Simulation summary

Formula; Case; Method; Remark; Differential adsorption reaction energy per molecule, 4 → 4.7 molecules/nm² (negative = exothermic) [eV]; Differential adsorption reaction energy per molecule, 4.7 → 5.4 molecules/nm² (negative = exothermic) [eV]; Differential adsorption reaction energy per molecule, 5.4 → 6.1 molecules/nm² (negative = exothermic) [eV]; Differential adsorption reaction energy per molecule, 6.1 → 6.7 molecules/nm² (negative = exothermic) [eV]
clean Cu(111) surface; inhibitor layer of hexanethiol (bound by HexSH → C6H13S* + ½ H2), 1.48 nm² surface unit cell; rev-vdW-DF2//r²SCAN+rVV10; r2SCAN+rVV10 missed its lab check on layers' densities and losses; -1.37; -1.09; -1.60; 2.44